| Formula | Symmetry | Case | Functional | Remark | Result |
|---|---|---|---|---|---|
| zirconium monochloride (ZrCl) | - | two-dimensional structure | PBEsol | - | density of states within about 0.4 eV of the Fermi level 0.466 states/eV per atom |
| Hf4CrN3 | P63/mmc | C substitutional on N (site 2 of 2), 16.7% C doping | HSE06 | doubtful | net spin moment of the cell 5.362 μB |
| SrAgCuGe2 | I-4m2 | - | r2SCAN | - | density of states within about 0.4 eV of the Fermi level 0.319 states/eV per atom |
| CaNiO3(11-20) | R-3c | 5.3 Å thick | PBEsol | - | density of states within about 0.2 eV of the Fermi level 0.438 states/eV per atom |
| Cd2STe | R3m | neutral vacant S site (site 3 of 4), 48-atom host supercell, chemical potentials taken from the elemental phases | r2SCAN+D3(BJ) | - | formation energy 3.07 eV |
| L10 VPt(101) | - | 15.4 Å thick | r2SCAN | - | surface energy 2.40 J/m² |
| Ba2SrCa | P4/mmm | Y substitutional on Sr, substitution level 1/8 | rMS-RPBEl | - | density of states within about 0.4 eV of the Fermi level 1.527 states/eV per atom |
| ZrCoNiZn(110) | F-43m | 6.3 Å thick | r2SCAN | - | mean distance to the nearest neighbour 2.508 Å; distance between the film's outermost nuclei 4.339 Å; shortest distance between two atoms 2.426 Å |
| LiCaCoH6 | F-43m | - | vdW-DF-C09 | - | shear modulus (Hill average) 36.46 GPa; Young's modulus (Hill average) 89.45 GPa; elastic constant C11 106.0 GPa; elastic constant C12 28.84 GPa; elastic constant C44 35.11 GPa |
| Zn5Te3Se2 | C2 | - | PBEsol | - | mean distance from Te to its 4 nearest neighbours 2.617 Å |
| SnZrCl6 | R-3 | neutral Sn vacancy, 32-atom cell | PBEsol | - | mean outward shift of the defect site's first shell of neighbours 0.060 Å; largest shift of a host atom 1.084 Å |
| BaAgO2 | Cmmm | - | PBEsol | doubtful: it relaxed to a cell whose proportions differ from the given one's by over 8% | elastic Debye temperature 350.3 K |
| In6P2As3Sb | Pmm2 | neutral vacant In site (site 2 of 4), 24-atom host supercell, chemical potentials taken from the elemental phases | r2SCAN+D3(BJ) | doubtful | formation energy 4.20 eV |
| Ag3In(100) | Pmmn | 9.4 Å thick | r2SCAN+rVV10 | doubtful: it includes the strain energy of another functional's geometry | surface energy 1.03 J/m² |
| CaOBr | C2/m | - | HSE06+D3 | - | mean spacing of the layers 9.392 Å |
| Ca4Ag2InGa | R-3m | Si substitutional on Ga, substitution level 1/4 | PBEsol | - | substitution energy -0.06 eV |
| Sn4GeSiC2 | Pm | - | PBEsol | doubtful: the cell and its end members may not have kept one structure | energy of mixing from Ge5SiC2 and Sn5SiC2 in the Pm structure -22.31 meV/atom |
| B2 ScAu | - | Y substitutional on Sc, substitution level 1/16 | r2SCAN | - | substitution energy 0.02 eV |
| NaBH3 | P-1 | neutral vacant B site, 60 atoms per supercell | PBEsol | - | net spin moment of the cell 1 μB; largest spin moment on one atom 0.025 μB |
| AgCoCl3 | - | neutral vacant Cl site (site 1 of 3) in a sheet, 20 atoms per supercell | r2SCAN | not the ground state | net spin moment of the cell 11 μB; largest spin moment on one atom 2.552 μB |
| Cs2TlMnCl6 | Fm-3m | neutral vacant Cl site, 40 atoms per supercell | HSE12s | - | net spin moment of the cell 17 μB; largest spin moment on one atom 4.484 μB |
| A15 V3Pt | - | Pb substitutional on vanadium, substitution level 1/24 | r2SCAN+SOC | - | density of states within about 0.4 eV of the Fermi level 1.046 states/eV per atom |
| K2CaSn2S4 | C2/m | (010) surface, 4.0 Å film | r2SCAN | - | calculated band gap 1.72 eV |
| In2TeSe | Cm | sheet, 4 layers | rVV10 | - | cleavage energy 0.49 J/m² |
| Cs2KRbTeSe5 | Cm | - | PET-OMAD-S (machine-learned potential) | - | transverse speed of sound in a polycrystal 1.383 km/s; elastic Debye temperature 141.3 K |
| Mg3GaSn4 | Pmmm | Si substituting for Ga, 1 in 4 | HSE06 | - | density of states within about 0.4 eV of the Fermi level 0.384 states/eV per atom |
| MgNi2Al | P4/mmm | - | HSE06 | - | calculated band gap 0.00 eV |
| cubic hafnium(IV) nitride | I-43d | neutral native N interstitial, N-rich limit, 28-atom supercell | LDA | doubtful: it includes the strain energy of another functional's geometry | formation energy 3.24 eV |
| YNiAl5 | P4/mmm | Hf substitutional on Y, 16.7% Hf doping | HSE06 | - | density of states within about 0.4 eV of the Fermi level 0.264 states/eV per atom |
| TlSe-type thallium indium ditelluride(101) | - | 5.4 Å thick | PBEsol | - | surface energy 0.21 J/m² |
| MgZn3O4 | - | (100)-oriented slab, around 11 angstroms thick, outermost zinc swapped out for copper | r2SCAN | - | net magnetic moment 0.13 μB per atom |
| NbIr2Rh | P4/mmm | Ta substitutional on Nb, 25% Ta doping | r2SCAN | doubtful: the k-mesh, or the interpolation on it, may be too coarse | density of states within about 0.4 eV of the Fermi level 0.408 states/eV per atom |